Calculated properties

PBEsol on HSE06 geometries gives the B_Si–Zn_Si pair in silicon (charge 0, spin 1/2, about Cs symmetry, nucleus: Si with 4 Si at 2.36 to 2.37 Å, 3.81 Å from the atom with the most spin, mean of 2 alike, the higher in isotropic coupling's size of 2 such) (remark: the ground state is unsure; probably depends on the cell's size; the isotropic part lacks core polarization) an isotropic ²⁹Si hyperfine coupling a of -7.56 MHz and an axial ²⁹Si hyperfine coupling b (A∥ = a + 2b) of -3.42 MHz.